DFT results

1. CdIn4P4Se (R3m): r²SCAN+rVV10 shear modulus 29 GPa, Young's modulus 76 GPa
2. Cu3O2(BO3) (P21/c): r²SCAN+U+rVV10 shear modulus 48 GPa, Young's modulus 124 GPa
3. rock salt CaTe (Fm-3m, #225): r²SCAN+rVV10 shear modulus 27 GPa, Young's modulus 67 GPa
4. AuAs2 (Pbcn, #60): r2SCAN shear modulus 25 GPa, Young's modulus 64 GPa
5. ZrTi4N5 (I4/m): r2SCAN shear modulus 178 GPa, Young's modulus 442 GPa
6. ZrNbGa2Al2 (C2/m, #12): r2SCAN shear modulus 74 GPa, Young's modulus 184 GPa
7. CsMn3WSi8O24 (P2, #3): r2SCAN shear modulus 28 GPa, Young's modulus 70 GPa
8. TiGeO4 (P2/c, #13): r2SCAN shear modulus 119 GPa, Young's modulus 308 GPa
9. NbSe (P-43m, #215): r2SCAN shear modulus 34 GPa, Young's modulus 89 GPa
10. Li4Pt21Cu14 (C2/m): r2SCAN shear modulus 78 GPa, Young's modulus 207 GPa
11. Zr5Sn3 (P6_3/mcm, #193): r2SCAN shear modulus 59 GPa, Young's modulus 151 GPa
12. Hf6Ag2Hg4N3 (C2/m, #12): r2SCAN shear modulus 61 GPa, Young's modulus 158 GPa
13. Sc6Ta2C7 (Fm-3m): r2SCAN shear modulus 137 GPa, Young's modulus 330 GPa
14. Ba3SrC6 (P21): r²SCAN+rVV10 shear modulus 17 GPa, Young's modulus 45 GPa
15. Sr3Ge2As4 (C2/c): r2SCAN shear modulus 32 GPa, Young's modulus 77 GPa
16. Hf7Sn2N6 (P-6m2, #187): r2SCAN shear modulus 105 GPa, Young's modulus 265 GPa